DFT results

We ran one-shot HSE06 on r²SCAN+rVV10 orbitals and geometries on a slab model of the orthorhombic Pca21 ZrO2 (111) surface (free-standing, 3 cation layers) (polar axis c, with 4 × (O replaced by 2 F) on each face per 46 Å² cell) (remark: not checked against measurements; it may have no barrier to the lower form; only metastable; the k-mesh can miss a band edge) and found that its ionization potential (IP) on the positive-polarization side is 10.21 eV, its IE of the P⁻ face is 10.73 eV, its electron affinity of the positive polar surface is 4.25 eV, its EA of the negatively polarized surface is 4.77 eV and its calculated energy gap (counting any surface states) is 5.96 eV.